Simulation summary

At the DFT-PBEsol level, t-phase ZrO2 (P42/nmc) with 6.25% Gd (cation-site basis) and 1.56% compensating O vacancies (O-site basis) (εxx = εyy = +1% referred to the polar phase's (001) plane, this phase's own lowest-energy orientation, one SQS realization, Zr30Gd2O63) (remark: the same calculation in r2SCAN+rVV10 missed its lab check; the tetragonal cell is distorted, and is tetragonal only on average; functionals disagree widely) shows a mean static permittivity (at fixed strain) of 19.7, a static permittivity normal to the film (at fixed strain, with its fourfold axis in the film's plane) of 22.0, a lowest principal static permittivity (at fixed strain) of 16.0, a middle principal static permittivity (at fixed strain) of 20.7 and a highest principal static permittivity (at fixed strain) of 22.3.
At the rev-vdW-DF2 level, the reaction Si2H6* → SiH3SiH2* + H* on Si-terminated tetragonal MoSi2(112) precovered with 12.1 O per nm² (1.24 nm² cell) (remark: not checked against measurements; the surface itself rearranges; the layer has a lower arrangement that the search missed; may include a further rebuilding of the surface) shows a reaction energy (each species adsorbed separately) of -0.21 eV.